Computed values

Compound; Symmetry; Case; Functional; Result
K3Ni2TaO6; C2/m; -; r2SCAN+U; mean atomic volume 12.7 A^3/atom
tetragonal RuPt; P4/mmm; (001) facet; RPA, on RPBE's structures; "H adsorption energy (RPA) -0.60 eV; CO adsorption energy (RPA) -1.61 eV; ΔE_H* − ΔE_CO* at the RPA level 1.02 eV"
Cs3Ga7Si6Sb4; F-43m; (111) surface; r2SCAN+rVV10; surface energy per unit area 0.59 J m-2
orthorhombic ScZrBi₂; Pmma; (011) facet; RPBE; DFT-RPBE adsorption energy E_ads of N -1.43 eV
tetragonal BaLa₂Co₅NiSi₆; I-4m2; -; r²SCAN; "weighted surface energy of the Wulff shape 1.29 J m-2; surface area fraction of the dominant form on the equilibrium crystal shape 30 %; particle flatness (Wulff model) 1.7; elongation of the equilibrium crystal shape 1; energy of formation of a 5 nm nanocrystal -0.401 eV per atom"
Ni2Cu5Sn6Bi2; P-3m1; -; r²SCAN; mean atomic volume 19.5 A^3/atom
orthorhombic ZnAlBO₄; Pnma; -; r²SCAN; magnetization M 0.00 μB per atom
trigonal LiMnSe₂; P-3m1; -; r²SCAN; "shear modulus 12 GPa; Young modulus 34 GPa"
tetragonal Tm₂InSi₂; P4/mbm; (110) facet; r²SCAN; work function φ 3.61 eV
hexagonal Mg₂InN; P6₃/mmc; -; r2SCAN+rVV10; mean atomic volume 16.8 A^3/atom
MnP-type MoAs; Pnma; -; r²SCAN; "density 8.72 g/cm3; decomposition energy ΔE_d (compound minus competing phases) 44 meV per atom; cohesive energy of the solid 4.52 eV per atom; DOS at E_F 0.51 per eV per atom"
Ba2CaSeO6; Fm-3m; (210) surface; r²SCAN; surface energy per unit area 1.13 J m-2
Ba7Bi3O2; I4/mmm; -; r2SCAN+rVV10; "density 6.44 g/cm3; decomposition energy ΔE_d (compound minus competing phases) 17 meV per atom; cohesive energy of the solid 4.14 eV per atom; DOS at E_F 0.38 per eV per atom"
hexagonal InTa₃Se₆; P-62m; -; r2SCAN+rVV10; mean atomic volume 24.9 A^3/atom
tetragonal Ni₃Cu₂Ga₅; P4/mmm; -; r²SCAN; magnetization M 0.00 μB per atom
Rb2GdThO3N; Pm; -; r2SCAN+rVV10; bulk elastic modulus 83 GPa